In3 La3 Pt1 Rh2 (space group P$\bar{6}$2m) by DFT (r2SCAN) => G 29.4 GPa, modulus of elasticity in tension 79.8 GPa, lateral contraction ratio ν 0.36, density 9.13 g cm⁻³, bulk modulus of elasticity 92.1 GPa, universal elastic anisotropy index 0.36
fluorite-type PtSn$_{2}$ by DFT (r2SCAN) => G 28.5 GPa, modulus of elasticity in tension 78.5 GPa, lateral contraction ratio ν 0.38, density 10.6 g cm⁻³, bulk modulus of elasticity 106 GPa, universal elastic anisotropy index 0.07
La4Pt3Si (space group Pmm2) by DFT (r2SCAN) => G 19.7 GPa, modulus of elasticity in tension 54.7 GPa, lateral contraction ratio ν 0.39, density 9.44 g cm⁻³, bulk modulus of elasticity 81.7 GPa, universal elastic anisotropy index 0.98
B6 La1 W2 (space group Immm) by DFT (r2SCAN) => G 180 GPa, modulus of elasticity in tension 436 GPa, lateral contraction ratio ν 0.21, density 9.81 g cm⁻³, bulk modulus of elasticity 249 GPa, universal elastic anisotropy index 0.31
Ir1 Nb5 Rh4 (space group P4/mmm) by DFT (r2SCAN) => G 86.7 GPa, modulus of elasticity in tension 233 GPa, lateral contraction ratio ν 0.34, density 11.3 g cm⁻³, bulk modulus of elasticity 244 GPa, universal elastic anisotropy index 1.5
Sc3MgZn8 (space group P3m1) by DFT (r2SCAN) => G 57.3 GPa, modulus of elasticity in tension 141 GPa, lateral contraction ratio ν 0.23, density 5.76 g cm⁻³, bulk modulus of elasticity 87.7 GPa, universal elastic anisotropy index 0.10
C1 Co2 Si2 Y2 (space group C2/m) by DFT (r2SCAN) => G 83.7 GPa, modulus of elasticity in tension 206 GPa, lateral contraction ratio ν 0.23, density 5.65 g cm⁻³, bulk modulus of elasticity 126 GPa, universal elastic anisotropy index 0.47
Mg6Ag5In (space group Immm) by DFT (r2SCAN) => G 27.5 GPa, modulus of elasticity in tension 72.4 GPa, lateral contraction ratio ν 0.32, density 5.93 g cm⁻³, bulk modulus of elasticity 66.1 GPa, universal elastic anisotropy index 5.0
barium neodymium niobate (Ba$_{2}$NdNbO$_{6}$) (space group Fm$\bar{3}$m) by DFT (r2SCAN) => G 64.3 GPa, modulus of elasticity in tension 167 GPa, lateral contraction ratio ν 0.30, density 6.28 g cm⁻³, bulk modulus of elasticity 141 GPa, universal elastic anisotropy index 1.1; vs measured: density = 6.534 g/cm³
Pd6As (space group P4/mmm) by DFT (r2SCAN) => G 50.8 GPa, modulus of elasticity in tension 139 GPa, lateral contraction ratio ν 0.36, density 10.8 g cm⁻³, bulk modulus of elasticity 169 GPa, universal elastic anisotropy index 0.41
Sc(OH)3 (space group R-3) by DFT (r2SCAN) => G 51.6 GPa, modulus of elasticity in tension 127 GPa, lateral contraction ratio ν 0.23, density 2.63 g cm⁻³, bulk modulus of elasticity 77.0 GPa, universal elastic anisotropy index 0.85; vs measured: Sc(OH)3 (Im-3): density = 2.65 g/cm³
full-Heusler Ir$_{2}$MnAl by DFT (r2SCAN) => G 111 GPa, modulus of elasticity in tension 287 GPa, lateral contraction ratio ν 0.30, density 14.1 g cm⁻³, bulk modulus of elasticity 237 GPa, universal elastic anisotropy index 0.75